Na4PbO4 in Cmcm, #63 by G0W0 from HSE06 → minimum direct G0W0 band gap (HSE06 starting point) 4.30 eV, minimum direct gap minus fundamental gap (G0W0 on HSE06) 0.00 eV
MnPdGa4 in I4/mmm, #139 by r2SCAN → K_0 91 GPa
Ni2MoO5 in I41/amd, #141 by HSE06 → calculated band gap 2.01 eV
Ca3YW6Si8 in P1, #1 by r2SCAN → K_0 160 GPa
Fe2TiSb in Fm-3m, (311) surface by r2SCAN → γ_surf 1.58 J m⁻²
2H-SnS2 in P-3m1, scheme: MBD-FI, parts: layers by HSE06+TS (on r²SCAN+rVV10's structures) → HSE06+TS exfoliation energy 17.1 meV/Å^2
Mg2SiO4 in P-3m1, (20-21) surface by r2SCAN → γ_surf 1.59 J m⁻²
Ni2In-type MnNiGa by r2SCAN → shear modulus of elasticity 67 GPa, tensile modulus 174 GPa
Nb3Mn3ZnSi2 in P-62c, #190, (10-12)-oriented surface by r2SCAN → γ_surf 2.43 J m⁻²
NbGe3 in P42/mnm by r2SCAN → cell volume per atom 20.4 Å³/atom
K2Ba3Nb2Re2O13 in C2/m, #12 by r2SCAN → formation enthalpy -2.52 eV per atom
Cu2Be2O5 in Pm, #6 by r2SCAN (remark: the magnetic order is undecided) → magnetic moment 0.02 μB/atom
trigonal Bi2Ge2Te5 by r²SCAN with spin-orbit coupling → E_inv (r2SCAN, negative for inverted bands) -0.94 eV
YIn4N5 in P3m1, #156 by r2SCAN → maximum magnetic moment on an individual atom 0.18 Bohr magnetons, saturation magnetisation μ_0M_s 0.00 T, Fermi-level spin polarization magnitude 68 %, energy advantage of parallel spin alignment over the best alternative arrangement 16 meV per magnetic atom
VB2O4 in Cc, #9, double counting: following, bands: pbesol, kelvin: 600 by PBEsol+DMFT at 600 K, paramagnetic → DMFT band gap in the paramagnetic phase 2.4 eV, maximum persistent local moment μ_loc (one Cartesian component, paramagnetic DMFT) 2.97 Bohr magnetons, largest unscreened (instantaneous) local moment along one axis within DMFT 3.03 Bohr magnetons
PdIn2GeTe5 in P63/mmc, #194 by r²SCAN+rVV10 (remark: the magnetic order is undecided) → maximum magnetic moment on an individual atom 0.17 Bohr magnetons, saturation magnetisation μ_0M_s 0.02 T, Fermi-level spin polarization magnitude 12 %